Computed values

compound	space group	system	functional	remark	result
FeS	P4/nmm	sheet, 1 layer	LDA	-	density of states within about 0.2 eV of the Fermi level 0.538 states/eV per atom
monoclinic HfTaTiVSi8	Cm	-	PET-MAD-S 1.6 (machine-learned potential)	-	shear modulus (Hill average) 92.77 GPa; Young's modulus (Hill average) 227.8 GPa; highest zone-centre vibration of the computed cell 479.0 cm⁻¹; energy of mixing from Hf2TiVSi8 and Ta2TiVSi8 in the Cm structure 2.516 meV/atom
cubic dimagnesium silicide	Fm-3m	neutral vacancy on the Mg sublattice, 24-atom cell	TASK	doubtful	net spin moment of the cell 0.207 μB; largest spin moment on one atom 0.014 μB
tetragonal cesium sodium bismuth fluoride (Cs2NaBiF6)	P4/mmm	neutral native Bi interstitial, 30-atom cell, from the pure elements	SevenNet-0 (machine-learned potential)	-	formation energy 3.20 eV